Computed values

Crystal	Space group	System	Method	Remark	Surface formation energy [J m⁻²]
VMoC (100)	I-4m2	8.3-Å-thick slab	r2SCAN meta-GGA	-	2.27
Mg2SnS3	Immm	(010) surface, 8.2 Å film	optB86b-vdW	doubtful: it includes the strain energy of another functional's geometry	0.44
ordered CdS0.2Te0.8 (11-20)	R3m	4.6-Å-thick slab	PET-MAD-S 1.6 (machine-learned potential)	-	0.23
Sc4InN5	I4/mmm	(110) surface, 9.1 Å film	PET-OMat-S (machine-learned potential)	-	1.01